First-principles data

When Cu2ZnF8 (space group P21/c) (at 300 K) is calculated with r²SCAN, the lattice thermal conductivity along the a axis is 2.2 W/mK, the phonon thermal conductivity along b is 1.1 W/mK and the phonon thermal conductivity parallel to c is 2.1 W/mK.